Simulation summary

Q: What does HSE06 give for Pr2Sn2O7 (Fd-3m) (remark: with a line 69% as strong at 495 cm⁻¹)?
A: The wavenumber of the strongest Raman band above 50 cm⁻¹ at the HSE06 level is 308 1/cm.